{"formula": "CuAu-ordered GaAs0.5P0.5", "sg": "#115", "xc": "RPA@r2SCAN", "GaP–GaAs mixing energy (F-43m endmembers as reference) [meV/atom]": 9.662}
{"formula": "ordered GaAs0.25P0.75", "sg": "#215", "xc": "PET-OMAD-S (machine-learned potential)", "GaP–GaAs mixing energy (F-43m endmembers as reference) [meV/atom]": 4.980}
{"formula": "ordered GaAs0.75P0.25", "sg": "#215", "xc": "r2SCAN+D3(BJ)", "GaP–GaAs mixing energy (F-43m endmembers as reference) [meV/atom]": 5.035}